{"compound": "single Al adatom on the W(100) surface", "method": "r2SCAN+rVV10", "remark": "the slab's magnetism may be an artefact", "energy change on exchange with a surface atom [eV]": 0.671}
{"compound": "clean (111) surface of iridium", "system": "band of the bend of IrH bonded to 9 Ir and Si (mixed with the rock of SiH2 bonded to three Ir; symmetric Ir-Si stretch of SiH2 bonded to three Ir; 2 modes per cell) at the reacting site before the step SiH3* → SiH2* + H* (earlier: SiH4 dissociates at its bond to H), cell area 1.0 nm²", "method": "rev-vdW-DF2", "remark": "such values missed their lab check in r2SCAN+rVV10; one H had left the Si atom beforehand, which the equation doesn't show", "intensity-weighted band centre (harmonic) [cm-1]": 362}
{"compound": "a-InGaZnO (In:Ga:Zn = 1:2:1)", "system": "Zn atom (bonded to 4 O; 3.02 Å from the defect) at an O vacancy (charge +2; the missing O was bonded to 1 In and 2 Ga; nearest metals In at 2.4 Å, Ga at 2.4 Å, Zn at 2.7 Å, Zn at 2.8 Å and Zn at 3.0 Å)", "method": "r2SCAN", "remark": "not checked against measurements; a learned potential made the glass; without the cell's charged background, about 0.2 eV higher per unit of positive charge; with the core hole its sign may differ", "initial-state zinc 1s core-electron binding energy minus its mean value in the film without defects [eV]": 0.12, "initial-state Zn 1s core-level shift (CLS) from the same atom's binding energy in the pristine structure [eV]": -0.10}
{"compound": "aqueous conversion of [Zr(C2H3O2)(OH)(H2O)5]²⁺ (dodecahedral, singlet, ligand bound by 2 carboxyl O) to [Zr(C2H3O2)(OH)(H2O)6]²⁺ (dodecahedral, singlet, ligand bound by 1 carboxyl O)", "system": "balanced by liquid water; ligand, in any protonation state: acetate", "method": "ωB97M-V/SMD//B3LYP-D4 with no outer waters", "remark": "not checked against measurements", "ΔG°(25 °C) [kJ mol⁻¹]": 21.4}
{"compound": "amorphous In-Ga-O with In:Ga = 1:2", "system": "O atom (neighbours Ga at 1.87 Å (which has 4 O), In at 2.11 Å (5 O), In at 2.19 Å (6 O); 2.53 Å from the defect) at an O vacancy (charge +2; the missing O was bonded to 3 Ga; nearest metals Ga at 1.9 Å, Ga at 2.2 Å, Ga at 2.6 Å, In at 2.8 Å and Ga at 3.1 Å), 1 eV broadening, energies calibrated against the measured ZnO peak", "method": "r2SCAN with half a core hole", "remark": "not checked against measurements; a learned potential made the glass; includes a lasting rearrangement of the glass", "peak absorption cross section at the oxygen K edge (1st peak out of 2) [Mb]": 0.93, "maximum cross-section σ_max of O K-edge absorption peak 2 of 2 [Mb]": 1.16}
{"compound": "amorphous SiO2 surface with 4.1 OH groups per nm²", "system": "band of the antisymmetric Si-Cl stretch of Cl bonded to Si (the lower in wavenumber of 2 such; one mode per cell) at the reacting site after the step O-H* + SiCl4 → O-SiCl3* + HCl, cell area 1.5 nm²", "method": "PBEsol", "remark": "not checked against measurements; one small patch, and a learned potential made the glass; another conformer than in r2SCAN+rVV10; the product may have lower forms; rough, from few k-points", "I_IR per cell (in-plane, x + y) [km/mol]": 92}
{"compound": "PtAl2", "space_group": "Fm-3m", "system": "interstitial I, most stable site, I takes a site of Pt and pushes that atom out, I next to 8 Al and 1 Pt, host Pt displaced off the lattice sites, I taken from I2 gas", "method": "r2SCAN", "remark": "not checked against measurements; the lowest interstitial has a host atom off its site, which may take a high barrier to reach; in the undisturbed crystal it would dissolve less, bind to vacancies much more strongly and perhaps move faster", "energy of solution ΔE_sol (ZPE not included) [eV]": 2.28, "dissolution energy including zero-point vibrational energy [eV]": 2.30}
{"compound": "zinc blende gallium monoarsenide", "system": "platinum in an interstitial position, charge +1, spin 1/2, about C1 symmetry, nucleus: As with 4 Ga at 2.41 to 2.47 Å, 3.93 Å from the atom with the most spin", "method": "r2SCAN on HSE06 geometries", "quadrupole coupling constant e²qQ/h of ⁷⁵As [MHz]": 26.6, "net spin within the atom's Voronoi cell [electrons]": 0.028}
{"compound": "a-In2O3", "system": "O atom (bonded to 3 In; 3.09 Å from the defect) at an O vacancy (charge 0; the missing O was bonded to 4 In; nearest metals In at 2.0 Å, In at 2.2 Å, In at 2.5 Å, In at 2.5 Å and In at 3.4 Å)", "method": "r2SCAN", "remark": "not checked against measurements; a learned potential made the glass; it may ionize in a larger cell; with the core hole its sign may differ", "initial-state oxygen 1s core-electron binding energy minus its mean value in the film without defects [eV]": 0.03, "initial-state O 1s core-level shift (CLS) from the same atom's binding energy in the pristine structure [eV]": 0.29}
{"compound": "V_O–H complex near the a-Al2O3/a-SiO2 interface", "system": "1.2 angstroms inside the Al2O3 (amorphous) from interface 2", "method": "r2SCAN", "remark": "one site in one model; not checked against measurements", "hydrogen binding energy (positive when bound, relative to the free atom) for a charge-conserving reaction at q = +1 [eV]": 4.10, "hydrogen binding energy (positive when bound, relative to the free atom) for a charge-conserving reaction at q = 0 [eV]": 1.60, "hydrogen binding energy (positive when bound, relative to the free atom) for a charge-conserving reaction at q = -1 [eV]": 3.27, "binding energy of H relative to a free H atom (positive if bound), Fermi level at the CBM of amorphous Al2O3 [eV]": 3.27}
{"compound": "a-InGaZnO (In:Ga:Zn = 1:1:2)", "system": "Zn atom (neighbours O at 1.90, 1.95 and 2.08 Å; H at 1.61 Å; nearest metal In at 3.21 Å; 1.61 Å from the defect) at interstitial H (charge -1; as H on metal; nearest metals Zn at 1.6 Å, Ga at 1.8 Å, Zn at 2.9 Å, Ga at 3.0 Å and Ga at 3.3 Å)", "method": "HSE06 ΔSCF on r2SCAN geometries", "remark": "not checked against measurements; a learned potential made the glass; usually not the lowest form at this charge; includes a lasting rearrangement of the glass; without the cell's charged background, about 0.2 eV higher per unit of positive charge", "Zn 2p binding energy relative to the average for zinc in the defect-free film [eV]": -0.59}
{"compound": "the gas-phase ligand exchange SiH2ClCH3 + SiH4 → SiH3Cl + SiH3CH3", "method": "transition-state theory with Eckart tunneling on PBE0-D3(BJ)//ωB97X-D3(BJ)", "remark": "not checked against measurements", "log10 rate constant (cm3 molecule-1 s-1, 100 °C, high-P limit)": -49.5, "log10 rate constant (cm3 molecule-1 s-1, 200 °C, high-P limit)": -41.9, "log10 rate constant (cm3 molecule-1 s-1, 300 °C, high-P limit)": -37.0, "log10 rate constant (cm3 molecule-1 s-1, 400 °C, high-P limit)": -33.5}
{"compound": "m-hafnium(IV) oxide", "system": "defect pair of substitutional carbon on the oxygen site and substitutional tungsten on the hafnium site, charge +1, spin 1/2, on the O site with 4 Hf at a mean 2.20 Å, about C1 symmetry, nucleus: Hf with 6 O at 2.02 to 2.29 Å and 1 C at 2.33 Å, 2.33 Å from the atom with the most spin", "method": "DD-PBE0 on HSE06 geometries", "remark": "hardly checked against measurements for such a metal; this charge is never the stable one; the isotropic part lacks core polarization", "Hf-177 isotropic HFCC [MHz]": 20.7, "¹⁷⁷Hf dipolar HFC A_dip (A∥ = A_iso + 2A_dip) [MHz]": 3.45}
{"compound": "reaction Ni(tmeda)Cl2* → NiCl2* + tmeda* on Al-terminated Ni2Al3(10-11)", "system": "tmeda: tetramethylethylenediamine", "method": "harmonic transition-state theory on optB88-vdW//rev-vdW-DF2", "remark": "the same calculation in rev-vdW-DF2 missed its lab check on barriers; it probably has a faster way to split; no saddle, and the path may rise further", "log10 of the rate constant of the forward reaction in s⁻¹ at 200 °C": 9.2, "log10 of the rate constant of the forward reaction in s⁻¹ at 300 °C": 9.9, "log10 of the rate constant of the forward reaction in s⁻¹ at 400 °C": 10.3, "log10 of the backward rate constant in site⁻¹ s⁻¹ at 300 °C and unit coverages": 8.5, "log10 of the probability of reaction per surface impingement from the gas at 300 °C": 0.0}
{"compound": "corundum (aluminum(III) oxide)", "system": "defect pair of substitutional calcium on the aluminum site and substitutional fluorine on the oxygen site, charge +1, spin 1/2, about C1 symmetry, nucleus: Al with 6 O at 1.83 to 1.98 Å, 3.28 Å from the atom with the most spin", "method": "HSE06", "remark": "the isotropic part lacks core polarization", "²⁷Al Fermi contact coupling A_iso [MHz]": -10.7, "²⁷Al dipolar hyperfine coupling b (A_∥ = a_iso + 2b) [MHz]": 0.92}
{"compound": "the gas-phase protolysis Ni(CH2CHCH2)Cp + CH3SH → Ni(CH2CHCH2)(CH3S) + CpH", "method": "PW6B95-D3(BJ)//ωB97X-D3(BJ)", "remark": "the same calculation in ωB97M-V missed its lab check on activation energies; the saddle lies below the separated products; part of the path wasn't followed, so the barrier may be higher", "Δ‡H at 298 K (singlet PES, referenced to separated reactants) [kJ mol⁻¹]": 58.9}
{"compound": "amorphous Ga-Zn-O with Ga:Zn = 1:2", "system": "O atom (bonded to 2 Ga and 1 Zn; to 2 Ga and 2 Zn without the defect; 2.97 Å from the defect) at an O vacancy holding one H (charge -1; as H on metal; the missing O was bonded to 1 Ga and 3 Zn; nearest metals Ga at 1.7 Å, Zn at 1.9 Å, Zn at 2.1 Å, Zn at 2.3 Å and Ga at 3.5 Å)", "method": "r2SCAN", "remark": "such values missed their lab check; a learned potential made the glass; metals trap two of the electrons, and in HSE06 such forms are almost never as stable as charge +1", "NQCC C_Q for ¹⁷O [MHz]": 3.87, "asymmetry η_Q of the quadrupole coupling tensor": 0.78}
{"compound": "the reaction Mo(C6H6)2* → Mo(cyclo[CCHCHCHCHCH])(C6H6)* + H* on Si-terminated tetragonal MoSi2(112)", "method": "r2SCAN+rVV10//rev-vdW-DF2", "remark": "the same calculation in rev-vdW-DF2 missed its lab check; the barrier may be too low, as DFT didn't follow the whole path; the barrier may be far too high, as the top wasn't joined to the reactant; no saddle, as the path falls straight to the products", "proposed-path barrier height above the adsorbed initial state [eV]": 0.47, "highest energy on the proposed pathway, relative to the vapor-phase reactant [eV]": -0.64}
{"compound": "cation–anion codoped Pca2₁ HfO2 (La on 12.5% of cation sites, F on 6.25% of anion sites)", "system": "mechanically free, single Hf28La4O60F4 SQS, monodomain, long axis as 1, polarization as 3, sign of P taken from the fluorite reference", "method": "HSE06", "remark": "not checked against measurements", "C44 [GPa]": 83, "C55 [GPa]": 75, "C66 [GPa]": 100}
{"compound": "the reaction SiH3CH3* → SiH2CH3* + H* on Co/Si-terminated CoSi(100) precovered with 3.4 CH2CHCH2 per nm²", "system": "1.17 nm² cell", "method": "RPBE//rev-vdW-DF2", "remark": "the barrier may be too high, as the path starts above the reactants' lowest state; the layer rearranges into a higher form than its reference, and a lower one may exist", "saddle-point energy with respect to the gaseous reactant [eV]": 0.80, "ΔE_TS relative to the clean surface (gas-phase reference for both) [eV]": 1.09}
{"compound": "amorphous HfO2 film on amorphous SiO2", "system": "Si atom (bonded to 3 O at 1.67 to 1.71 Å; 2.2 Å from the defect's centre; 0.9 Å into the amorphous SiO2 from the interface) at an O vacancy with added 2 H (charge -2; 1.1 Å into the amorphous HfO2 from the interface) in a stack", "method": "HSE06 ΔSCF", "remark": "atoms' shifts narrowly missed their lab check; one small model of the interface; the frozen core made Si's shifts 12% too large in test molecules", "ΔE_B(Si 2p) referenced to the average line position inside the a-SiO2 layer without the defect [eV]": -2.28}
{"compound": "a-InGaZnO (In:Ga:Zn = 4:1:1)", "system": "O atom (bonded to 2 In and 1 Zn; 2.99 Å from the defect) at an O vacancy with one H 4.0 Å away (charge -1; as H on metal; the missing O was bonded to 4 In; the metals nearest to the vacant site are In at 1.7 Å, In at 1.9 Å, In at 2.0 Å, Zn at 3.7 Å and Ga at 3.8 Å)", "method": "HSE06 on r2SCAN geometries", "remark": "such values missed their lab check; a learned potential made the glass; metals trap two of the electrons, and in HSE06 such forms are almost never as stable as charge +1", "NQCC C_Q for ¹⁷O [MHz]": 5.88}
{"compound": "3C-gallium monophosphide", "system": "gallium self-interstitial, total magnetic moment 1 μB for q = 0 and 0 μB for q = -1", "method": "DD-r2SCAN", "remark": "one charge is never the lowest (negative U); the carrier changes its orbital on the way; from an extrapolated curve; such barriers missed their lab check, and real ones can be far lower", "classical thermal barrier for electron capture from the 1D configuration-coordinate model, starting charge state 0 [eV]": 0.10}
{"compound": "interstitial H at the Σ5 (210)[001] symmetric tilt grain boundary in diamond-cubic Si", "system": "charge 0, one solute atom per 0.99 nm²", "method": "r2SCAN", "remark": "not checked against measurements", "lowest segregation energy, referenced to an interstitial site in bulk Si (negative values favour segregation) [eV]": -0.41}